Calculated properties

Within DFT (LDA), WCdMg2Te6 (space group No. 59) (remark: doubtful: it includes the strain energy of another functional's geometry) is found to have an energy relative to the Imm2 structure of -43.49 meV/atom. Within hybrid DFT (HSE06), VTaO5 (space group No. 10) (on the lattice of TaNbO5) is found to have a calculated smallest direct gap of 2.473 eV. Mo4Ta3Ti (space group No. 35) (+1% biaxial strain in the (010) plane) was studied in DFT (r2SCAN), where its lattice constant a equals 3.239 Å, its lattice constant b equals 4.581 Å, its lattice constant c equals 18.05 Å, its density equals 12.09 g/cm³, its mean distance to the nearest neighbour equals 2.739 Å and its shortest distance from Mo to its first shell of neighbours equals 2.701 Å. Within DFT (PBE), SnGeSi2O8 (space group No. 143) (at 2 GPa) is found to have a volume of 18 Å³ per atom. W2MoS6 (space group P3m1) (-1.5% biaxial strain in the (0001) plane) was studied in rVV10, where its lowest optical phonon at the zone centre (negative if imaginary) equals 20.41 cm⁻¹. TaAlSr2O6 (space group No. 123) (-1% uniaxial strain along [100]) was studied in DFT (PBEsol), where its energy relative to the unstrained cell equals 1.421 meV/atom and its uniaxial stress, positive in tension equals -3.561 GPa. Within DFT (PBE), MoCdLa2O6 (space group No. 148) is found to have a density of states within about 0.2 eV of the Fermi level of 0.397 states/eV per atom, a spin polarisation near the Fermi level of 100 % and a largest spin moment on one atom of 1.405 μB. Within DFT (PBEsol), Ta2TiCN2 (space group No. 187) (on the lattice of TiW2CN2) (remark: doubtful) is found to have a largest spin moment on one atom of 0.276 μB.